Calculated properties

Task: estimate the RPBE result for Pt_n (n = 2) on O-precovered Mo(110) (½ ML O in threefold hollows, 2×1 periodicity) (lowest-energy motif found, surface reactions not excluded) (remark: the same calculation in r2SCAN+rVV10 missed its lab check; may include a change of the surface itself; it reacts with the surface, and a lower structure may well be missing).
Answer: binding energy per atom against isolated adatoms (positive if bound) 0.09 eV, energy per atom relative to the bulk metal 0.05 eV and binding energy per atom against free atoms (positive if bound) 4.78 eV

Q: What does r2SCAN+rVV10 give for a 4-atom Mo cluster on bare hexagonal La2O3(0001) (lowest form found, unreacted with the surface) (remark: this method missed its lab check; a much lower form may have been missed; the flat form isn't level)?
A: The binding energy per atom against isolated adatoms (positive if bound) is 2.39 eV, the energy to detach one atom as an isolated adatom is 3.14 eV, the energy per atom relative to the bulk metal is 2.79 eV, the binding energy per atom against free atoms (positive if bound) is 3.20 eV and the energy to split into adsorbed clusters of 2 and 2 atoms is 3.00 eV.

Q: What does rev-vdW-DF2 give for Ti2 adsorbed on single-layer 1T-PtSe₂ (lowest-energy motif found, surface reactions not excluded) (remark: the same calculation in r2SCAN+rVV10 missed its lab check; an atom lies within the surface; it reacts with the surface, and a lower structure may well be missing)?
A: The binding energy per atom against isolated adatoms (positive if bound) is 0.11 eV, the energy per atom relative to the bulk metal is -0.74 eV and the binding energy per atom against free atoms (positive if bound) is 6.12 eV.

Q: What does RPBE give for a 2-atom Bi cluster on Ru(0001), with a full layer of H in fcc hollows (lowest form found, unreacted with the surface) (remark: the same calculation in r2SCAN+rVV10 missed its lab check; includes the adatoms' reaction with the surface's H)?
A: The binding energy per atom against isolated adatoms (positive if bound) is -0.06 eV and the energy to detach one atom as an isolated adatom is -0.13 eV.

Task: estimate the r2SCAN+rVV10 result for a supported indium cluster of 4 atoms on uncovered CoSi₂(111) (Si-Co-Si trilayer-terminated) (most favorable adsorption geometry found, cluster unreacted with the surface) (remark: this method missed its lab check).
Answer: binding energy per atom against isolated adatoms (positive if bound) -0.14 eV, energy to detach one atom as an isolated adatom -0.18 eV, binding energy per atom against free atoms (positive if bound) 3.33 eV and energy to split into adsorbed clusters of 2 and 2 atoms -0.14 eV

Task: estimate the HSE06+D3(BJ)//r2SCAN+rVV10 result for Sn_4 adsorbed on 4H-SiC(0001) precovered with 1 ML of H (one atop each topmost Si) (most favorable adsorption geometry found, cluster unreacted with the surface) (remark: the same calculation in r2SCAN+rVV10 missed its lab check).
Answer: binding energy per atom against isolated adatoms (positive if bound) 1.84 eV, binding energy per atom against free atoms (positive if bound) 2.50 eV and energy to split into adsorbed clusters of 2 and 2 atoms 3.79 eV

Task: estimate the r2SCAN+rVV10 result for a 5-atom In cluster on monolayer 1T-HfS2 (lowest form found, unreacted with the surface) (remark: this method missed its lab check; a larger cell may hold a lower, longer shape).
Answer: binding energy per atom against isolated adatoms (positive if bound) -0.20 eV, energy to detach one atom as an isolated adatom -0.35 eV, binding energy per atom against free atoms (positive if bound) 2.06 eV and energy to split into adsorbed clusters of 3 and 2 atoms -0.44 eV

Q: What does HSE06+D3(BJ)//r2SCAN+rVV10 give for an adsorbed tantalum cluster of 6 atoms on single-layer MoTe₂ (most favorable adsorption geometry found, cluster unreacted with the surface) (remark: the same calculation in r2SCAN+rVV10 missed its lab check; rests on an intact structure that is metastable against reacting with the surface; the program warned about an electronic state)?
A: The binding energy per atom against isolated adatoms (positive if bound) is 2.89 eV.

Task: estimate the r2SCAN+rVV10 result for Ti_2/β-Si₃N₄(101̄0), NH₂ density 4.5 nm⁻², NH density 4.5 nm⁻² (most favorable adsorption geometry found, cluster unreacted with the surface) (remark: this method missed its lab check; may include a change of the surface itself; rests on an intact structure that is metastable against reacting with the surface; the flat form isn't level).
Answer: binding energy per atom against isolated adatoms (positive if bound) 0.47 eV and energy to detach one atom as an isolated adatom 0.93 eV

Task: estimate the r2SCAN+rVV10 result for Cu_4 on unpassivated Si(100) p(2×2) (buckled-dimer reconstruction) (most favorable adsorption geometry found, cluster unreacted with the surface) (remark: this method missed its lab check; may include a change of the surface itself; an atom lies within the surface; includes the cost of raising sunken adatoms to the surface; the intact adatom is only metastable).
Answer: binding energy per atom against isolated adatoms (positive if bound) 0.16 eV and energy to detach one atom as an isolated adatom 0.37 eV

Task: estimate the DFT (PBEsol) result for Ta_3 on clean C54 TiSi₂(001) (lowest-energy motif found, surface reactions not excluded) (remark: the same calculation in r2SCAN+rVV10 missed its lab check; may include a change of the surface itself; it reacts with the surface, and a lower structure may well be missing; the thin slab distorts; the surface is metastable, as it has a lower form).
Answer: binding energy per atom against isolated adatoms (positive if bound) -0.64 eV, energy per atom relative to the bulk metal 0.21 eV and binding energy per atom against free atoms (positive if bound) 8.73 eV

Q: What does rev-vdW-DF2 give for the Rh_2 cluster on α-cristobalite SiO₂(101) (2.4 OSiMe3/nm², 2.4 OH/nm²) (most favorable adsorption geometry found, cluster unreacted with the surface) (remark: the same calculation in r2SCAN+rVV10 missed its lab check; an atom lies within the surface; may include a change of the surface itself; rests on an intact structure that is metastable against reacting with the surface)?
A: The binding energy per atom against isolated adatoms (positive if bound) is 0.72 eV and the energy to detach one atom as an isolated adatom is 1.44 eV.

Task: estimate the RPBE result for a 3-atom Au cluster on W(110), with half a layer of O in threefold hollows (2×1) (lowest form found, unreacted with the surface) (remark: the same calculation in r2SCAN+rVV10 missed its lab check).
Answer: binding energy per atom against isolated adatoms (positive if bound) 0.07 eV, energy to detach one atom as an isolated adatom 0.15 eV, energy per atom relative to the bulk metal 0.02 eV and binding energy per atom against free atoms (positive if bound) 2.44 eV

Q: What does HSE06+D3(BJ)//r2SCAN+rVV10 give for Re_4 cluster on the clean AlN(101̄0) surface (most favorable adsorption geometry found, cluster unreacted with the surface) (remark: the same calculation in r2SCAN+rVV10 missed its lab check)?
A: The binding energy per atom against isolated adatoms (positive if bound) is 2.03 eV, the binding energy per atom against free atoms (positive if bound) is 4.62 eV and the energy to split into adsorbed clusters of 2 and 2 atoms is 1.89 eV.

Q: What does r2SCAN+rVV10 give for a supported Cu_2 cluster on θ-TaN(0001) terminated by a complete NH layer at the next N positions (most favorable adsorption geometry found, cluster unreacted with the surface) (remark: this method missed its lab check; the program warned about an electronic state; the slab's magnetism may be an artefact; an idealized termination)?
A: The binding energy per atom against isolated adatoms (positive if bound) is 0.09 eV and the energy to detach one atom as an isolated adatom is 0.17 eV.

Task: estimate the r2SCAN+rVV10 result for Bi cluster with 5 atoms on Al(111) (most favorable adsorption geometry found, cluster unreacted with the surface) (remark: this method missed its lab check).
Answer: binding energy per atom against isolated adatoms (positive if bound) -0.11 eV, energy to detach one atom as an isolated adatom -0.06 eV, binding energy per atom against free atoms (positive if bound) 2.74 eV and energy to split into adsorbed clusters of 3 and 2 atoms -0.01 eV